Compound & Symmetry & Functional & Remark & Result \\
\hline
PtSe$_{2}$I$_{6}$ & P$\bar{1}$ & rev-vdW-DF2 & doubtful: the gap is so narrow that the bands may be inverted & CBM effective mass 0.12 m₀ \\
CuGaC4PN3 & R3m & DD-r2SCANH & - & theoretical band gap E$_{g}$ 6.08 eV \\